First-principles data

NaAg2Cl3 (I4/mmm), (100) surface, 9.7 Å film
functional: HSE06
γ$_{surf}$: 0.29 J m-2

ZnCdO4 (P21/c)
functional: WC
isotropic aggregate V$_{P}$: 5.758 km/s
polycrystalline shear wave velocity: 2.833 km/s
Debye temperature derived from elastic moduli: 426.2 K

RbKMg2Bi2 (P4mm)
functional: PBEsol
C$_{44}$: 9.23 GPa
ν$_{VRH}$: 0.242
isotropic aggregate V$_{P}$: 2.793 km/s
polycrystalline shear wave velocity: 1.629 km/s
Debye temperature derived from elastic moduli: 165.8 K

magnesium iridium silicide (Mg$_{2}$IrSi$_{2}$) (P4/mbm)
functional: r2SCAN+SOC
atomic volume: 16.1 Å^3/atom

Hf$_{3}$ZrS$_{7}$Se (Pm), niobium-for-hafnium substitution (site 2 of 3), substituted fraction x = 1/6
functional: r2SCAN+D3(BJ)
unit-cell parameter a: 6.287 angstrom
unit-cell edge length b: 3.632 angstrom
unit-cell parameter c: 11.82 angstrom
doped-site bond distance d$_{avg}$, averaged over the 6 nearest neighbours: 2.509 angstrom
atomic volume change ΔΩ/Ω$_{0}$: -1.740 %

Cr$_{2}$Ga$_{2}$Se$_{5}$S (Cm)
functional: r2SCAN+rVV10
avg. distance from Se to its 3 NNs: 2.490 angstrom
avg. distance from S to its 3 NNs: 2.365 angstrom

TiVO4 (Imm2), (010) surface, 9.4 Å film
functional: PBEsol
net spin moment: 0.15 μB/atom

Cd$_{2}$OSe (100) surface (Pnma), 6.0 Å slab
functional: PBEsol+D3
ionization energy: 5.09 eV

scandium indium sulfide (Sc$_{2}$InS$_{4}$) (I4$_{1}$/amd), neutral indium-site vacancy, 28 atoms/cell
functional: r2SCAN+D3(BJ)-ATM
DOS near E$_{F}$ (about ±0.4 eV): 0.182 states/eV per atom

Mg-Au-Bi compound MgAu$_{5}$Bi (P4/mmm), lithium-for-gold substitution (12-fold site), substituted fraction x = 1/20
functional: vdW-DF-cx
remark: doubtful: it includes the strain energy of another functional's geometry
substitution energy E$_{sub}$: -0.51 eV

L12 TiRh$_{3}$, silver-for-rhodium substitution, substituted fraction x = 1/24
functional: LDA
DOS near E$_{F}$ (about ±0.4 eV): 0.891 states/eV per atom

Y$_{6}$CuSe$_{3}$S$_{2}$ (C2/m)
functional: PBEsol
wavenumber of the lowest-lying optical phonon at the Brillouin zone centre (negative if imaginary): 93.52 1/cm

AlScSe2Te (Imm2)
functional: SG4
bulk modulus K: 47 GPa

zirconium iridium platinum silicide (Zr$_{2}$Ir$_{3}$PtSi$_{4}$) (P$\bar{4}$m2), neutral iridium antisite on the zirconium site, 40 atoms/cell
functional: PBEsol
DOS near E$_{F}$ (about ±0.4 eV): 0.423 states/eV per atom

La-Sc-Zn compound LaScZn$_{2}$ (P4/mmm)
functional: PBEsol
bulk modulus K: 65 GPa

Ti-Ta-Mo compound TiTa$_{2}$Mo (Immm), (010) surface plane, 9.2 Å slab
functional: r2SCAN+SOC
γ$_{surf}$: 2.41 J m-2